First-principles data

TiNiIrGa in F-43m; r2SCAN; Ti 3d orbital occupancy per atom: 2.9; titanium 3d band centre (filled states only, valence band top at zero): -2.85 eV; Ni 3d orbital occupancy per atom: 8.8; nickel 3d band centre (filled states only, valence band top at zero): -2.62 eV; Ir 5d orbital occupancy per atom: 8.0; iridium 5d band centre (filled states only, valence band top at zero): -3.61 eV
rhombohedral PbSnPoSe in R3m, rhombohedral; r2SCAN+rVV10; Po 6p orbital occupancy per atom: 4.3; polonium 6p band centre (filled states only, valence band top at zero): -2.47 eV; Se 4p orbital occupancy per atom: 4.5; selenium 4p band centre (filled states only, valence band top at zero): -2.99 eV
orthorhombic Sc4SnSbO in Cmcm, orthorhombic; r2SCAN; Sc 3d orbital occupancy per atom: 1.8; scandium 3d band centre (filled states only, Fermi level at zero): -2.20 eV; Sn 5s orbital occupancy per atom: 1.4; tin 5s band centre (filled states only, Fermi level at zero): -7.97 eV; Sn 5p orbital occupancy per atom: 3.5; tin 5p band centre (filled states only, Fermi level at zero): -2.42 eV
orthorhombic Ba3Sr3Au4 in Amm2, orthorhombic; r2SCAN; Ba 5p orbital occupancy per atom: 6.0; barium 5p band centre (filled states only, Fermi level at zero): -14.32 eV; Au 5d orbital occupancy per atom: 9.9; gold 5d band centre (filled states only, Fermi level at zero): -4.64 eV
orthorhombic Zr3CSb in Cmcm, orthorhombic; r2SCAN; Zr 4d orbital occupancy per atom: 3.1; zirconium 4d band centre (filled states only, Fermi level at zero): -2.25 eV; C 2p orbital occupancy per atom: 3.3; carbon 2p band centre (filled states only, Fermi level at zero): -3.13 eV; Sb 5s orbital occupancy per atom: 1.5; antimony 5s band centre (filled states only, Fermi level at zero): -10.26 eV
Fe2TaIn in Fm-3m; r2SCAN; Fe 3d orbital occupancy per atom: 6.8; iron 3d band centre (filled states only, Fermi level at zero): -2.17 eV; Ta 5d orbital occupancy per atom: 4.2; tantalum 5d band centre (filled states only, Fermi level at zero): -2.23 eV; In 5s orbital occupancy per atom: 1.1; indium 5s band centre (filled states only, Fermi level at zero): -7.00 eV
rhombohedral La3Pt8Sn in R3m, rhombohedral; r2SCAN; Sn 5s orbital occupancy per atom: 1.5; tin 5s band centre (filled states only, Fermi level at zero): -7.26 eV; Sn 5p orbital occupancy per atom: 2.4; tin 5p band centre (filled states only, Fermi level at zero): -3.40 eV
orthorhombic Ra4AsI5 in Immm, orthorhombic; r2SCAN+rVV10; As 4s orbital occupancy per atom: 1.8; arsenic 4s band centre (filled states only, valence band top at zero): -8.36 eV; As 4p orbital occupancy per atom: 5.0; arsenic 4p band centre (filled states only, valence band top at zero): -0.46 eV; I 5p orbital occupancy per atom: 5.8; iodine 5p band centre (filled states only, valence band top at zero): -3.07 eV